{"compound": "I-elimination step cyclo[CH(SiI)CHCHCHCH]* → cyclo[CH(Si)CHCHCHCH]* + I* on a Ti5Si3(0001) slab with Si/Ti termination", "method": "harmonic transition-state theory on rev-vdW-DF2", "remark": "this method missed its lab check on barriers; the program warned about an electronic state; no saddle, as the path falls straight to the products", "log10 of the backward rate constant in s⁻¹ (300 °C, per site at unit coverages)": 3.1}
{"compound": "Ta2N", "space_group": "P-3m1", "system": "free-standing [2-1-10] NW (diameter 0.58 nm), 6 atoms/cell, cell formula Ta4N2, 300 K, I ∥ wire axis", "method": "PBEsol on rescaled r2SCAN geometries", "remark": "not checked against measurements", "ballistic conductance (Fermi level shifted by -0.2 eV) [G₀]": 3.22, "ballistic conductance (Fermi level shifted by -0.1 eV) [G₀]": 3.98, "ballistic conductance (Fermi level shifted by +0.1 eV) [G₀]": 5.80, "ballistic conductance (Fermi level shifted by +0.2 eV) [G₀]": 6.41}
{"compound": "Al2O3 on (0001) 4H-SiC", "system": "C atom (bonded to 1 F at 1.48 Å and 3 Si at 1.88 to 1.90 Å; bonded to the added F; 1.1 Å into the 4H-SiC from the interface at the C face (000-1) of 4H-SiC) at a C dangling bond (backed by three Si) with added F (charge 0; 0.4 Å into the 4H-SiC from the interface at the C face (000-1) of 4H-SiC) in a stack", "method": "hybrid DFT (HSE06)", "remark": "one small model of the interface; includes a wider rearrangement of the stack", "intrinsic-atomic-orbital (IAO) charge of C (ground state) [e]": -0.52}
{"compound": "IrSi", "space_group": "Pnma", "system": "vacancy-mediated lithium diffusion, at a Si lattice site with a paired Si vacancy, cell axes ordered b < a < c, rich limits bounded by the pure elements or by spontaneously forming vacancies, no competing compounds included", "method": "RPBE on r2SCAN geometries", "remark": "the same calculation in r2SCAN missed its lab check; diffusion in real samples may be far faster", "activation energy of diffusion with equilibrium vacancies (Ir-rich) [eV]": 2.47, "activation energy of diffusion with equilibrium vacancies (Si-rich) [eV]": 3.79}
{"compound": "clean (11-20) surface of the 4H polytype of SiC", "system": "surface C atom (bonded to H and 3 Si; level with the adsorbate-free surface's top heavy atom) beside reacted EtSH (split into C2H5S (on Si) and H (on C)), at a coverage of 0.93/nm²", "method": "r2SCAN on r2SCAN+rVV10 geometries", "remark": "other products may be lower", "Bader charge of C (ground state) [e]": -2.11, "Bader charge of C (with the core hole, counting its charge) [e]": -2.05}
{"compound": "bare Si(100), with buckled dimers (p(2×2))", "system": "one impact of a neutral 50 eV Xe atom, incident along the normal, aimed at a point 0.1 Å from the highest Si atom, on a line that passes 0.10 Å from Si at the top and 1.82 Å from Si 1.4 Å below the top, slab at 0 K, at the moment of the greatest force on the projectile", "method": "HSE06 on r2SCAN geometries", "remark": "not checked against measurements; one trajectory, not a mean", "potential energy (relative to the slab at rest and the projectile far away) [eV]": 8.55}
{"compound": "β-Si3N4(0001) (NH2: 6.0 nm⁻², NH: 6.0 nm⁻²)", "system": "band of the twist of NH2 bonded to Hf and Si (mixed with the rock of NH2 bonded to Hf and Si; one mode per cell) at the reacting site after the step N-Hf(NH2)(NEtMe)2* + NH3 → N-Hf(NH2)2(NEtMe)* + HNEtMe (earlier: Hf(NEtMe)4 binds at N-H and loses NEtMe as HNEtMe, then NH3 replaces the grafted group's NEtMe with NH2, releasing HNEtMe), 1.5 nm² surface cell", "method": "r2SCAN+rVV10", "remark": "such values missed their lab check in r2SCAN+rVV10; the product may have lower forms", "harmonic wavenumber [cm-1]": 915}
{"compound": "amorphous In-Ga mixed oxide with a molar In-to-Ga ratio of 2:1", "system": "O atom (bonded to 2 In and 1 Ga; 2.99 Å from the defect) at interstitial H (charge -1; as a hydroxyl; nearest metals Ga at 2.6 Å, In at 2.7 Å, In at 2.7 Å, In at 2.8 Å and Ga at 3.0 Å)", "method": "HSE06 on r2SCAN geometries", "remark": "such values missed their lab check; a learned potential made the glass; it may ionize in a larger cell; metals trap two of the electrons, and in HSE06 such forms are almost never as stable as charge +1", "quadrupole coupling C_Q of ¹⁷O [MHz]": 3.40}